- bare Mo(110) versus amorphous Si₃N₄ with 4.3 NH₂ and 4.3 NH per nm², initial uptake of MoCl5 after the inhibitor ethanol (100 Pa; a layer with a one-molecule gap in each cell wherever it stays), P_prec = 10 Pa: transition-state theory on rev-vdW-DF2//r2SCAN+rVV10 (no better than guessing on published processes) (remark: this method missed its lab check on sticking probabilities; first steps on ideal surfaces, not a film's selectivity; one patch of a glass that a learned potential made; the limits are for a further step that takes 1 s or no time; the slab has a lower form; this approach missed its lab check on selectivity; uptake on Mo(110) is rough; uptake on Si3N4 is rough) lower estimate of log10 of the relative uptake rate, Mo(110) vs. Si₃N₄, at T = 550 °C 0.4, maximum log10 ratio of uptake rates, Mo(110) over Si₃N₄, at 550 °C (upper bound) 1.4